Simulation summary

crystal; case; functional; remark; shortest bond length Mo-O [Å]; longest bond length Mo-O [Å]; bond length Mo-H [Å]; shortest bond length Mo-Mo [Å]; longest bond length Mo-Mo [Å]; bond length Mo-C (to the adsorbate) [Å]
O(2×1)/Mo(110) with threefold-hollow adsorption at θ_O = 0.5; "surface Mo atom (bonded to 2 O, H and 10 Mo, and to C of the adsorbate; 1.1 Å below the adsorbate-free surface's top heavy atom) beside intact adsorbed MgCp2, adsorbate coverage of 0.89 per nm²"; r2SCAN+rVV10; partly dissociated, with a bond stretched by over 18%; 2.05; 2.11; 2.12; 2.56; 3.19; 2.53